{"compound": "bare Ru(0001) surface", "system": "tetrakis(tert-butoxo)hafnium adsorbed, 1.57 nm² cell", "method": "r²SCAN+rVV10", "shortest distance from the molecule's Hf to the surface's Ru [Å]": 2.95, "shortest distance from the molecule's O to the surface's Ru [Å]": 2.15, "maximum Hf-O bond elongation upon adsorption [%]": 13, "total Bader charge of the adsorbed molecule [e]": -0.07}